Calculated properties

OH-terminated amorphous HfO₂ (6.7 OH nm⁻²), reaction [C4H9S]* + Hf(NEtMe)4 → NEtMe* + [C4H9S]Hf(NEtMe)3 (Hf(NEtMe)4 = tetrakis(ethylmethylamido)hafnium) at a full inhibitor layer of butanethiol (bound by BuSH + OH* → C4H9S* + H2O; 3.3 per nm²), less one molecule per cell,, 1.19 nm² cell by rev-vdW-DF2//r2SCAN+rVV10 (remark: not checked against measurements; an unconfirmed saddle; one patch of a glass that a learned potential made) -> transition-state energy (relative to the separated reactants) 0.59 eV, activation barrier (from the adsorbed state) 1.61 eV
amorphous Si3N4 with 4.3 NH2 and 4.3 NH per nm², reaction N-H* + Ru(EtCp)2 → N-Ru(EtCp)* + EtCpH (Ru(EtCp)2 = bis(ethylcyclopentadienyl)ruthenium) at a full inhibitor layer of trichloro(propyl)silane (bound by Si(nPr)Cl3 + H* → SiC3H7Cl2* + HCl; 2.6 per nm²), 1.16 nm² cell by HSE06-D3(BJ)//r2SCAN+rVV10 (remark: not checked against measurements; a higher saddle may lie on the way; its edge-sharing tetrahedra may be unusually reactive; one patch of a glass that a learned potential made; the slab has a lower form) -> transition-state energy (relative to the separated reactants) 3.66 eV, activation barrier (from the adsorbed state) 4.56 eV, shift of the transition-state energy by the inhibitor (inhibited less uninhibited surface, each at its best site) 1.98 eV
bare Cu(111), reaction Hf(NMe2)4 → Hf(NMe2)3* + NMe2* (Hf(NMe2)4 = tetrakis(dimethylamido)hafnium) at a full inhibitor layer of 1-hexyne (bound by BuCCH → C6H9* + ½ H2; 6.1 per nm²), 1.48 nm² cell by r2SCAN+rVV10 (remark: not checked against measurements; a surface atom is drawn up, over an unknown barrier; from a constrained structure, not a true saddle; its electronic state is in doubt) -> transition-state energy (relative to the separated reactants) 3.82 eV, activation barrier (from the adsorbed state) 4.29 eV
bare (0001) face of ruthenium, reaction [C4H9S]* + Hf(NO3)4 → NO3* + [C4H9S]Hf(NO3)3 at a full inhibitor layer of butanethiol (bound by BuSH → C4H9S* + ½ H2; 5.7 per nm²), less one molecule per cell,, 1.57 nm² cell by rev-vdW-DF2//r2SCAN+rVV10 (remark: not checked against measurements; from a constrained structure, not a true saddle; the top may be a constrained point on the way into the layer) -> transition-state energy (relative to the separated reactants) 0.17 eV
OH-terminated amorphous SiO₂ (4.1 OH nm⁻²), reaction Ru(tmm)(CO)3 → Ru(tmm)(CO)2* + CO (Ru(tmm)(CO)3 = tricarbonyl(trimethylenemethane)ruthenium) at a full inhibitor layer of HCOOH (bound by HCOOH + OH* → CHO2* + H2O; 4.1 per nm²), less one molecule per cell,, 1.45 nm² cell by ωB97M-V//r2SCAN+rVV10 (remark: not checked against measurements; one patch of a glass that a learned potential made; the slab has a lower form) -> transition-state energy (relative to the separated reactants) 1.09 eV, activation barrier (from the adsorbed state) 1.73 eV, shift of the transition-state energy by the inhibitor (inhibited less uninhibited surface, each at its best site) 0.25 eV, reaction energy (from the separated reactants to the adsorbed products) 0.77 eV, reaction energy (from the separated reactants to the separated products) 0.96 eV
amorphous Y2Si2O7, reaction Si-O + H2O → Si-OH + H-O of one molecule with one Si-O bond, at one 1.7 Å bond picked for a low product, with the attacked Si bonded to 4 O, and the leaving O to 2 Si and 1 Y at angles of 128° and 139° to the bond by r2SCAN+rVV10 (remark: barely checked against measurements; a learned potential made the glass; other bonds change too; probably about 0.2 eV too low, to judge by coupled cluster on molecules; the search is unsure in glasses with a metal; the highest of 3 saddles; the H passes by way of another atom) -> transition-state energy (relative to the free gas and the empty glass) 1.19 eV
bare W(110), reaction [C8H20NSi]* + Hf(NMe2)4 → NMe2* + [C8H20NSi]Hf(NMe2)3* (Hf(NMe2)4 = tetrakis(dimethylamido)hafnium) at a full inhibitor layer of butyl(dimethylamino)dimethylsilane (bound by SiMe2(nBu)(NMe2) → SiC8H20N* + ½ H2; 2.0 per nm²), 1.48 nm² cell by rev-vdW-DF2//r2SCAN+rVV10 (remark: not checked against measurements; from a constrained structure, not a true saddle) -> transition-state energy (relative to the separated reactants) 2.36 eV, activation barrier (from the adsorbed state) 3.17 eV
amorphous Al2O3 with 7.2 OH per nm², reaction O-H* + MoOCl4 → O-MoOCl3* + HCl at a full inhibitor layer of acetylacetone (enol) (bound by Hacac + OH* → C5H7O2* + H2O; 3.6 per nm²), less one molecule per cell,, 1.11 nm² cell by HSE06-D3(BJ)//r2SCAN+rVV10 (remark: not checked against measurements; from a constrained structure, not a true saddle; one patch of a glass that a learned potential made; the slab has a lower form) -> transition-state energy (relative to the separated reactants) -0.62 eV, shift of the transition-state energy by the inhibitor (inhibited less uninhibited surface, each at its best site) 0.75 eV
clean GaN(101̄0) with one Al atom substituted at the nearest same-type surface site not bonded to the reaction site, reaction NH3(g) → NH2* + H* (dissociative adsorption; NH2 goes to the Ga atom and H to the N atom) at two bonded surface atoms (bare Ga and bare N), 1.32 nm² cell by RPBE//r2SCAN+rVV10 (remark: r2SCAN+rVV10 missed its lab check on barriers; a higher saddle may lie on the way) -> transition-state energy (relative to the separated reactants) -0.23 eV, reverse barrier 1.29 eV
native oxide of molybdenum, modeled as amorphous MoO₃ with 4.1 OH per nm², reaction O-H* + SiMe3(NMe2) → O-SiMe3* + HNMe2 (SiMe3(NMe2) = (dimethylamino)trimethylsilane), 1.46 nm² cell by HSE06-D3(BJ)//r2SCAN+rVV10 (remark: r2SCAN+rVV10 missed its lab check on barriers; from a constrained structure, not a true saddle; one patch of a glass that a learned potential made) -> transition-state energy (relative to the separated reactants) -0.38 eV
bare TiN(100) slab, reaction [C4H9S]* + Mo(NMe2)4 → NMe2* + [C4H9S]Mo(NMe2)3 (Mo(NMe2)4 = tetrakis(dimethylamido)molybdenum) at a full inhibitor layer of butanethiol (bound by BuSH → C4H9S* + ½ H2; 5.6 per nm²), less one molecule per cell,, 1.78 nm² cell by r2SCAN+rVV10 (remark: not checked against measurements; from a constrained structure, not a true saddle; its electronic state is in doubt; the reference layer relaxed to a lower form) -> transition-state energy (relative to the separated reactants) 3.06 eV, activation barrier (from the adsorbed state) 3.74 eV
a-Zn₂SiO₄, reaction Si-O + H2O → Si-OH + H-O of one molecule with one Si-O bond, lowest found in a search over such bonds by rev-vdW-DF2 on r2SCAN+rVV10 geometries (remark: barely checked against measurements; a learned potential made the glass; probably about 0.2 eV too low, to judge by coupled cluster on molecules; the search is unsure in glasses with a metal; the molecule may have easier ways to react) -> transition-state energy (relative to the free gas and the empty glass) -0.02 eV
amorphous silicon oxycarbide with 9% C and no H (modelled as Si42C10O64), reaction Si-C + H2 → Si-H + H-C of one molecule with one Si-C bond, at one 1.89 Å bond picked as typical, with the attacked Si bonded to 2 O and 2 C, and the leaving C to 4 Si at angles of 84°, 103° and 112° to the bond by rev-vdW-DF2 on r2SCAN+rVV10 geometries (remark: barely checked against measurements; the glass is a bond-switching model; other bonds change too; probably about 0.2 eV too low, to judge by coupled cluster on molecules) -> transition-state energy (relative to the free gas and the empty glass) 3.12 eV, activation barrier (from the molecule's lowest state beside the bond) 2.83 eV
organosilicate glass (SiCOH) with two methyl groups to three Si (modelled as Si27C18O45H54), reaction Si-O + H2O → Si-OH + H-O of one molecule with one Si-O bond, at one 1.63 Å bond picked for a low transition state, with the attacked Si bonded to 4 O, and the leaving O to 2 Si at an angle of 126° to the bond by PBE0-D3(BJ) on r2SCAN+rVV10 geometries (remark: barely checked against measurements; the glass is a bond-switching model; probably about 0.2 eV too low, to judge by coupled cluster on molecules) -> transition-state energy (relative to the free gas and the empty glass) 0.94 eV, activation barrier (from the molecule's lowest state beside the bond) 1.35 eV
bare (110) face of molybdenum, reaction HfCl4 → HfCl3* + Cl* at a full inhibitor layer of ethanol (bound by EtOH → C2H5O* + ½ H2; 5.9 per nm²), 1.54 nm² cell by rev-vdW-DF2//r2SCAN+rVV10 (remark: not checked against measurements; a higher saddle may lie on the way; from a constrained structure, not a true saddle; includes a rearrangement of the surface; the inhibitors move aside, over an unknown barrier; the top may be a constrained point on the way into the layer) -> transition-state energy (relative to the separated reactants) 0.56 eV, shift of the transition-state energy by the inhibitor (inhibited less uninhibited surface, each at its best site) 3.40 eV
boron-doped amorphous silica (4 B per 15 Si, Si₃₀B₈O₇₂ supercell), reaction Si-O + H2O → Si-OH + H-O of one molecule with one Si-O bond, at one 1.63 Å bond picked for a low transition state and for a low product, with the attacked Si bonded to 4 O, and the leaving O to 1 B and 1 Si at an angle of 137° to the bond by PBE0-D3(BJ) on r2SCAN+rVV10 geometries (remark: barely checked against measurements; the glass is a bond-switching model; probably about 0.2 eV too low, to judge by coupled cluster on molecules) -> transition-state energy (relative to the free gas and the empty glass) 0.46 eV, activation barrier (from the molecule's lowest state beside the bond) 0.55 eV